[r2SCAN+rVV10 with HSE06 band edges] Pnma La2TiO5(001) on F-43m InSb(110): valence offset (film less substrate) = -3.07 eV, conduction offset (film less substrate) = 1.93 eV